DFT results

| formula | symmetry | system | functional | remark | result | measured |
|---|---|---|---|---|---|---|
| In$_{2}$TeSe | Cm | two-dimensional (2D) nanosheet, 2 layers | rev-vdW-DF2 | - | hole mass (harmonic mean over directions) 2.146 m_e | - |
| AlAs | - | neutral Al vacancy (V$_{\mathrm{Al}}$), 54-atom cell | PBE0 | doubtful | calculated widest gap near the Fermi level 1.528 eV; net spin moment of the cell 3 μB | undoped AlAs (cubic, F-43m): band gap = 2.16 eV (indirect) |
| AgAl$_{3}$(001) surface | C2/m | 4.8 Å film | GGA-PBEsol | - | mean distance to the nearest neighbour 2.618 Å; distance between the film's outermost nuclei 2.565 Å; shortest distance between two atoms 2.581 Å | - |
| HgMgSeTe(11$\bar{2}$0) surface | R3m | 13.5 Å film | PBE+D3(BJ) | - | calculated band gap 1.21 eV | - |
| MnP2SnS6 | C2 | sheet, 1 layer | rev-vdW-DF2 | - | mean electron effective mass 5.63 m_e | - |
| InGaTe$_{2}$ | R$\bar{3}$m | neutral Te vacancy (V$_{\mathrm{Te}}$), 28-atom cell | PW91 | doubtful | density of states within about 0.4 eV of the Fermi level 0.413 states/eV per atom | - |
| Al$_{4}$SbPAs$_{2}$ | Pm | neutral P vacancy (V$_{\mathrm{P}}$), 32-atom cell | vdW-DF-C09 | doubtful: the moment doesn't fit the electron count, so bands are partly filled on this k-mesh | net spin moment of the cell 0.851 μB; largest spin moment on one atom 0.188 μB | - |
| SnSi$_{3}$ | R3m | Bi substitutional on Si (Bi$_{\mathrm{Si}}$) (next to 4 Si), 4.76% Bi | GGA-PBE | - | calculated gap between filled and empty levels 0.000 eV | - |
| LiGaO$_{2}$(001) surface | P4$_{1}$2$_{1}$2 | 8.0 Å film | GGA-PBEsol | - | electron affinity 3.73 eV | - |
| Sb$_{2}$SeTe$_{2}$ | R3m | two-dimensional (2D) nanosheet, 3 layers | r2SCAN+D4 | doubtful | electron affinity 4.90 eV | - |
| PdNiGeSi(010) surface | P2$_{1}$/m | 5.1 Å film | LDA | doubtful: it includes the strain energy of another functional's geometry | surface energy 1.75 J/m2 | - |
| CoAl | - | slab model of the (001) surface, about 12 Å thick (on the ordered crystal's own axes), with Ag for the outermost Al | r²SCAN | - | net magnetic moment 0.60 μB/atom | - |